| formula | system | functional | remark | result |
|---|---|---|---|---|
| CH$_{3}$OH* → CH$_{2}$OH* + H* on Ru(0001) precovered with 5.9 Cl/nm² | periodic surface cell of 1.02 square nanometres | RPBE//rev-vdW-DF2 | any barrier to entering the layer is left out | E$_{TS}$ − E(gas-phase reactant) 0.95 eV |
| clean Ge(001)-2×1 | band of the Ge-P stretch of PH2 bonded to Ge (one mode per cell) at the reacting site after the step PH3(g) → PH2* + H* (at the two atoms of one dimer (bare Ge and bare Ge)), 2.6 nm² cell | GGA-PBEsol | the product may have lower forms | wave number (harmonic) 333 cm-1 |